Simulation summary

## GdCo₄P₁₂ in Im3̄
PBE+U results
ΔHf: -0.55 eV per atom

## Nb₂WCrN₄ in Amm2, under biaxial strain of +2% in the (001) plane, other dimensions fixed
PBEsol results
DOS near EF (about ±0.2 eV): 0.392 states/eV per atom
spin polarization near EF: 64.90 %
largest local magnetic moment (spin contribution): 1.635 Bohr magnetons
average in-plane normal stress (+ tensile, − compressive): 15.12 GPa

## VCrC in P2₁2₁2
PBE results
cell volume per atom: 10.3 Å³/atom

## WHfSi₂ in Pmc2₁
LAK results
remark: doubtful: it includes the strain energy of another functional's geometry
ΔHf: -0.23 eV per atom